Simulation summary

- AgAsO2 (C2): r²SCAN frequency of the most intense IR-active phonon 678 cm^-1, maximum IR mode intensity 565 km/mol, combined IR intensity of all vibrational modes 2230 km/mol, highest longitudinal-optic (LO) polar mode frequency 810 cm^-1
- BiSe2 (C2/m): r2SCAN+rVV10 and r2SCAN frequency of the most intense IR-active phonon 57 cm^-1, maximum IR mode intensity 405 km/mol, combined IR intensity of all vibrational modes 994 km/mol, highest longitudinal-optic (LO) polar mode frequency 193 cm^-1